aqueous [Fe(CH2N5)2(H2O)4] (octahedral, quintet, ligand bound by 2 ring N; ligand, in any protonation state: 5-aminotetrazolate) was studied in ωB97M-V/SMD//B3LYP-D4 with no outer waters, where its Fe charge in Knizia's intrinsic atomic orbital scheme equals 1.40 e, its mean intrinsic atomic orbital charge per 5-aminotetrazolate ligand equals -0.78 e, its IAO group charge averaged over the water ligands equals 0.04 e, its charge of the most positive hydrogen atom in the intrinsic atomic orbital basis equals 0.430 e and its spin density condensed to the iron atom equals 3.78.